When (pentafluorophenyl)silver(I) (AgC6F5) (Cmcm) (+1.12% shear strain between [001] and [100]) is calculated with r²SCAN+D3(BJ), the effective mass of electrons is 1.41 m_0. We ran r2SCAN meta-GGA on RbNiO6I (P312) (at 4.5 GPa) (remark: doubtful) and found that its hole effective mass mh* harmonically averaged over directions is 3.690 m_0. When Ca3MgC6 (Pm) is calculated with r2SCAN meta-GGA, the mean atomic volume is 16 Å3/atom. We ran DFT (PBEsol) on Cd3Hg2ZnTe6 (P3m1) (remark: without LO-TO splitting) and found that its top zone-centre optical mode is 180 1/cm. We ran GW (G₀W₀@r²SCAN) on Sr2PdH4 (I4/mmm) (on the lattice of Ca2PdH4) and found that its computed lowest direct band-gap energy E_dir is 1.694 eV. We ran MACE-MPA-0 (machine-learned potential) on MgPb3Se2Te2 (Cmmm) and found that its arithmetic mean of the Voigt and Reuss shear moduli is 21.33 GPa, its Hill Young's modulus EH is 54.95 GPa, its polycrystalline Poisson's ratio ν (Hill average) is 0.288, its polycrystalline longitudinal sound velocity is 3.165 km s⁻¹, its transverse sound velocity vt of the polycrystalline aggregate is 1.727 km s⁻¹ and its ΘD (elastic) is 183.1 K. When Pd6NiAu (P4/mmm) (spins ferromagnetic) is calculated with r2SCAN meta-GGA, the density of states N(E) averaged over approximately EF ± 0.4 eV is 1.104 states/eV per atom, the spin polarization near the Fermi level is -41.29 % and the largest local spin magnetic moment μ_spin is 1.076 μB. When PdAg2Sn4 (C2/m) is calculated with r²SCAN+SOC, the mean atomic volume is 22 Å3/atom.